Calculated properties

Within PBE, PbI2 [P31c, No. 159] is found to have a magnetic moment of 0.00 μ_B/atom. Within TASK, SnLi4S4 [I4_1/a, No. 88] is found to have a calculated offset of the lowest direct gap above the band gap from the TASK meta-GGA of 0.16 eV. Within PBE, Cr2Pr2Si4C [Cmmm, No. 65] (remark: 4f moments left out) is found to have a magnetic moment of 0.21 μ_B/atom. Within PBE, CrLaOSe2 [Pnma, No. 62] is found to have an E_form of -1.83 eV atom⁻¹. Al3Pt2RuTh3 [P-62m, No. 189] was studied in PBEsol, where its PBEsol orientation-averaged coefficient of linear thermal expansion α at 300 K in the full quasiharmonic approximation equals 9.9 ppm/°C and its proportion of the expansion from γ > 0 modes offset by γ < 0 modes at 300 K in PBEsol equals 0.0 %. VTa2SiC [Cmcm, No. 63] was studied in PBE, where its magnetic moment equals 0.00 μ_B/atom. CrGeO3 [P2_1/c, No. 14] was studied in r2SCAN+U, where its volume per atom equals 9.7 Å³ per atom. Within r²SCAN, ZrFe4N5 [R3m, No. 160] is found to have a volume per atom of 11.5 Å³ per atom. ZrCl2 [Pnma, No. 62] was studied in r2SCAN+D3, where its E_form equals -1.98 eV atom⁻¹. Experiment gives ZrCl2 (phase not stated) a formation enthalpy of -120 kcal/mol (single crystal, 298.15 K). RuMnBaP2 [P4/mmm, No. 123] was studied in r²SCAN, where its magnetic moment equals 0.00 μ_B/atom. TcPbO4 [I4_1/a, No. 88] was studied in r²SCAN, where its volume per atom equals 14.9 Å³ per atom. Within r²SCAN, CrCs2Se2 [Immm, No. 71] is found to have a volume per atom of 34.0 Å³ per atom.